[HSE06] H at an interstitial site in amorphous In-Ga oxide (In:Ga = 1:2 at. ratio), 180-atom sample no. 7, Fermi level at the conduction band minimum, against ½H2 (remark: a learned potential made the glass; not checked against measurements): defect formation energy at the lowest-energy site, q = +1 = -0.92 eV
[HISS] O-vacancy defect in an a-In-Zn-O film composition of In:Zn = 1:3 (atomic), 153-atom sample no. 5, Fermi level at the conduction band minimum, against ½O2 (remark: a learned potential made the glass; not checked against measurements): defect formation energy at the lowest-energy site, q = +2 = 2.69 eV
[HSE06 (relaxed in HSE06)] H_i in a-In-W-Zn-O (In:W:Zn = 3:1:2), 155-atom sample no. 6, Fermi level at the conduction band minimum, against ½H2 (remark: a learned potential made the glass; not checked against measurements): formation energy at the most stable site in charge state -1 (hydride only at charge -1) = -0.32 eV
[HISS] V_O defect in amorphous In-Ga-Zn oxide, In/Ga/Zn = 3/2/1, 174-atom sample no. 8, Fermi level at the conduction band minimum, against ½O2 (remark: a learned potential made the glass; not checked against measurements): defect formation energy at the lowest-energy site, q = +2 = 2.88 eV
[HISS] interstitial H in amorphous Ga-Zn oxide (Ga:Zn = 5:1), 174-atom sample no. 2, Fermi level at the conduction band minimum, against ½H2 (remark: a learned potential made the glass; not checked against measurements): defect formation energy at the lowest-energy site, q = +1 = 0.24 eV
[HSE06 (relaxed in HSE06)] V_O defect in amorphous In-Ga-Zn oxide, In/Ga/Zn = 1/1/4, 156-atom sample no. 4, Fermi level at the conduction band minimum, against ½O2 (remark: a learned potential made the glass; not checked against measurements): defect formation energy at the lowest-energy site, q = +2 = 2.51 eV
[HSE06] H_i in a-In-Hf-Zn-O (In:Hf:Zn = 3:1:2), 145-atom sample no. 6, Fermi level at the conduction band minimum, against ½H2 (remark: a learned potential made the glass; not checked against measurements; includes a lasting rearrangement of the glass): formation energy of a hydroxyl with two nearby trapped electrons at the most stable site in charge state -1 = -0.83 eV
[HSE06] interstitial H in amorphous Sn-Zn oxide (Sn:Zn = 1:2), 154-atom sample no. 6, Fermi level at the conduction band minimum, against ½H2 (remark: a learned potential made the glass; not checked against measurements): defect formation energy at the lowest-energy site, q = +1 = -0.99 eV, formation energy at the most stable site in charge state -1 (hydride only at charge -1) = 0.50 eV, formation energy of a hydroxyl with two nearby trapped electrons at the most stable site in charge state -1 = 0.05 eV
[HSE06 (relaxed in HSE06)] H at an interstitial site in amorphous In-W oxide (In:W = 5:1 at. ratio), 165-atom sample no. 4, Fermi level at the conduction band minimum, against ½H2 (remark: a learned potential made the glass; not checked against measurements; includes a lasting rearrangement of the glass): formation energy of a hydroxyl with two nearby trapped electrons at the most stable site in charge state -1 = -0.62 eV
[r2SCAN] interstitial H in amorphous In2O3 (in cells of 150 atoms), 150-atom sample no. 5, Fermi level at the conduction band minimum, against ½H2 (remark: a learned potential made the glass; not checked against measurements; the trap may ionise in a larger cell): formation energy of a hydroxyl with two nearby trapped electrons at the most stable site in charge state -1 = 1.51 eV
[HISS] H_i in a-In-Ga-Zn-O (In:Ga:Zn = 1:3:2), 168-atom sample no. 7, Fermi level at the conduction band minimum, against ½H2 (remark: a learned potential made the glass; not checked against measurements): defect formation energy at the lowest-energy site, q = +1 = -0.12 eV
[HISS] H at an interstitial site in amorphous Sn-Zn oxide (Sn:Zn = 1:1 at. ratio), 155-atom sample no. 2, Fermi level at the conduction band minimum, against ½H2 (remark: a learned potential made the glass; not checked against measurements): defect formation energy at the lowest-energy site, q = +1 = -0.99 eV
[r2SCAN] interstitial H in amorphous In-Ti oxide (In:Ti = 5:1), 155-atom sample no. 6, Fermi level at the conduction band minimum, against ½H2 (remark: a learned potential made the glass; not checked against measurements): defect formation energy at the lowest-energy site, q = +1 = -1.31 eV, formation energy at the most stable site in charge state -1 (hydride only at charge -1) = 0.92 eV
[HISS] H_i in a-In-Ga-Zn-O (In:Ga:Zn = 3:1:2), 168-atom sample no. 5, Fermi level at the conduction band minimum, against ½H2 (remark: a learned potential made the glass; not checked against measurements): defect formation energy at the lowest-energy site, q = +1 = -0.83 eV
[HISS] H_i in a-In-Ga-Zn-O (In:Ga:Zn = 2:2:1), 168-atom sample no. 2, Fermi level at the conduction band minimum, against ½H2 (remark: a learned potential made the glass; not checked against measurements): formation energy at the most stable site in charge state -1 (hydride only at charge -1) = -0.30 eV
[DD-PBE0] interstitial H in amorphous Ga2O3, 180-atom sample no. 8, Fermi level at the conduction band minimum, against ½H2 (remark: a learned potential made the glass; not checked against measurements): formation energy of a hydroxyl with two nearby trapped electrons at the most stable site in charge state -1 = -0.23 eV